cubic MgPtTe (F-43m) by r2SCAN => heat of formation -0.7 eV/atom
monoclinic Ni5Pd7(40-3) surface (C2/m) by r2SCAN => workfunction 4.7 eV
rhombohedral Hf3Zr9O4(10-10) surface (R32) by r2SCAN => workfunction 3.1 eV
monoclinic CoCu4Ge(100) surface (P21/m), slab: large by r2SCAN => r²SCAN ΔE_ads(H) -0.44 eV, r²SCAN ΔE_ads(Cl) -1.33 eV, difference in adsorption energies (H minus Cl) at the r²SCAN level 0.89 eV
Ta2C (Pbcn), neutral Ta vacancy by r2SCAN => E_f(V_X) for the least electronegative element X 5.20 eV, net moment change per monovacancy (ΔM_vac) 0.00 Bohr magnetons
orthorhombic Ti3W3Be4Si2(102) surface (Amm2) by r2SCAN => surface energy σ 3.0 J m-2
NiPdPt2 (P4/mmm) by r2SCAN => atomic volume 14 Å3/atom
rhombohedral Hg3Ti6N4(0001) surface (R-3m) by PBEsol => surface energy σ 0.8 J m-2